{"formula": "MoAlGe", "sg": "Fdd2, No. 43", "xc": "DFT-r2SCAN", "bulk elastic modulus [GPa]": 175}
{"formula": "Pd2PtSi", "sg": "Pnma", "xc": "DFT-r2SCAN", "volume per atom [Å3/atom]": 15}
{"formula": "TiV4O5", "sg": "I4/m, No. 87", "xc": "r2SCAN+U", "net magnetization [μB per atom]": 0.0}
{"formula": "TeO2", "sg": "Pbcn", "measured": "TeO2 (tetragonal, P41212): bulk modulus = 44.92 GPa (293 K, adiabatic, Hill average from single-crystal constants, ultrasonic pulse)", "xc": "r2SCAN+rVV10", "bulk elastic modulus [GPa]": 35}
{"formula": "Mg3VRh4", "sg": "Im-3m, No. 229", "xc": "DFT-r2SCAN", "calculated energy gap [eV]": 0.0}
{"formula": "RhCuAl2", "sg": "Cmme, No. 67", "case": "(110) slab", "xc": "DFT-r2SCAN", "WF [eV]": 4.8}
{"formula": "MgBe10C4N2", "sg": "R-3m, No. 166", "case": "neutral nitrogen vacancy, N-rich regime", "xc": "DFT-r2SCAN", "defect formation energy [eV]": 6.0}
{"formula": "tungsten diarsenide (WAs2)", "sg": "C2/m, No. 12", "case": "(10-1) slab", "xc": "DFT-r2SCAN", "surface energy γ [J/m2]": 0.9}
{"formula": "NiMnAl2O6", "sg": "R3, No. 146", "case": "(0001) slab", "xc": "r2SCAN+U", "remark": "may be polar", "surface energy γ [J/m2]": 1.7}
{"formula": "NaAlZrO4", "sg": "Pnma, No. 62", "xc": "DFT-HSE06", "ΔE_f [eV per atom]": -3.0}
{"formula": "CuV13Mo14O77", "sg": "R3", "xc": "DFT-HSE06", "calculated energy gap [eV]": 0.8}
{"formula": "CaTa8C8", "sg": "Cmmm", "xc": "DFT-r2SCAN", "bulk elastic modulus [GPa]": 158}
{"formula": "Zr2IrAl3", "sg": "R-3m, No. 166", "case": "(01-15) slab", "xc": "DFT-r2SCAN", "WF [eV]": 4.0}
{"formula": "ordered Cd0.8Zn0.2O", "sg": "Cmc21, No. 36", "xc": "r2SCAN+rVV10", "net magnetization [μB per atom]": 0.0}
{"formula": "CsPdCu4AuP2", "sg": "P4/mmm, No. 123", "xc": "DFT-r2SCAN", "volume per atom [Å3/atom]": 19}
{"formula": "low-temperature monoclinic bismuth orthophosphate", "xc": "DFT-r2SCAN", "high-frequency dielectric constant ε_∞ (r2SCAN)": 4.18}
{"formula": "KCuSnTe2", "sg": "Pnma, No. 62", "case": "(100) slab", "xc": "r2SCAN+rVV10", "surface energy γ [J/m2]": 0.2}
{"formula": "MgWN2", "sg": "P21/m, No. 11", "case": "(111) slab", "xc": "r2SCAN+rVV10", "surface energy γ [J/m2]": 1.6}
{"formula": "TaBe", "sg": "Cmcm, No. 63", "case": "(021) slab", "xc": "DFT-r2SCAN", "surface energy γ [J/m2]": 3.1}
{"formula": "CoCu2In3", "sg": "Cmmm, No. 65", "case": "(021) slab", "xc": "DFT-r2SCAN", "surface energy γ [J/m2]": 1.1}
{"formula": "PbMn2O5", "sg": "P-1", "xc": "r2SCAN+U+rVV10", "bulk elastic modulus [GPa]": 84}
{"formula": "CaYNi4", "sg": "R-3m, No. 166", "xc": "DFT-r2SCAN", "net magnetization [μB per atom]": 0.1}
{"formula": "RbSr3N8", "sg": "P4/nmm, No. 129", "xc": "r2SCAN+rVV10", "bulk elastic modulus [GPa]": 58}
{"formula": "Al2S3", "sg": "P321", "xc": "vdW-DF3-opt2", "net magnetization [μB per atom]": 0.0}
{"formula": "Fe2Co3", "sg": "I4/mmm, No. 139", "case": "isolated Cu solute atom", "xc": "DFT-r2SCAN", "solution energy of Cu [eV]": 0.64, "enthalpy of solution of Cu at saturation [eV]": 0.64, "ΔV per Cu atom [Å³]": 0.8, "ΔH_sol(saturation) − ΔH_sol(elemental reference) [eV]": 0.00}
{"formula": "NaBaLaSiO5", "sg": "Ima2, No. 46", "xc": "r2SCAN+U ΔSCF, scaled to measurement", "estimated lowest 4f→5d absorption energy of Ce³⁺ [eV]": 2.87}
{"formula": "Sc4SeS2", "sg": "R-3m, No. 166", "xc": "DFT-r2SCAN", "ΔE_f [eV per atom]": -1.7}
{"formula": "Fe3Pt", "sg": "Pm-3n, No. 223", "case": "(211) slab", "xc": "r2SCAN+rVV10", "surface energy γ [J/m2]": 2.6}
{"formula": "Ir2InSi2", "sg": "I4/mmm, No. 139", "xc": "DFT-r2SCAN", "net magnetization [μB per atom]": 0.0}
{"formula": "BeGaSiN3", "sg": "Pna21, No. 33", "xc": "DFT-HSE06", "ΔE_f [eV per atom]": -1.0}
{"formula": "LuBiO4", "sg": "Cmmm, No. 65", "xc": "r2SCAN+rVV10", "volume per atom [Å3/atom]": 14}
{"formula": "CsBa4Ag4", "sg": "Pmmn, No. 59", "xc": "r2SCAN+rVV10", "density [g/cm^3]": 4.90, "decomposition energy (negative if stable) [meV per atom]": 28, "atomisation energy per atom [eV per atom]": 2.67, "N(E_F) [per eV per atom]": 0.74}